Benchmark for vacancy-ordered double perovskite Rb2PtBr6 (Fm-3m)

Lattice constant a. Measurements give 10.41 Å (K2PtCl6 type, cubic, X-ray powder diffraction). Calculations give 10.37 Å with PBEsol, 10.75 Å with PBE and 10.67 Å with HSE06.